Calculated properties

- Mo(110) at a terrace loading of 0.9 F/nm², etch step *MoO + *F → MoOF(g) (the Mo is an adatom, and takes F from the terrace), simulation cell with a 1.12 nm² cross-section parallel to the surface: RPBE//r²SCAN+rVV10 (remark: not checked against measurements) reaction energy (to the adsorbed products, before desorption) -0.44 eV, reaction energy (to the adsorbed product in its lowest form found) -0.75 eV
- bare Ru(101̄0) surface, reaction aniline → NHPh* + H* (by N-H scission), cell footprint 0.92 nm²: r²SCAN+rVV10 (remark: not checked against measurements; its electronic state is in doubt; r2SCAN+rVV10's magnetism here may be an artefact) reaction energy (from the separated reactants to the adsorbed products, with the surface annealed) -3.80 eV